N vacancy with added F near the interface of SiO2 on the polar faces of GaN, depth 1.3 Å in the GaN, Ga-polar (0001) face against SiO2, interface 1 / HSE (remark: one site in one model; its depth differs with its charge; this method missed its lab check) / A_iso(69Ga) of the atom with the highest spin population, q = +1 4509.2 MHz
an O vacancy near the interface of amorphous Al2O3 on amorphous InGa3Zn2O8, 2.6 Å into the amorphous InGa3Zn2O8 from interface 1, at a site bonded to 1 Ga + 2 Zn / HSE (remark: one site in one model; this method missed its lab check) / A_iso(69Ga) of the atom with the highest spin population, q = +1 3001.1 MHz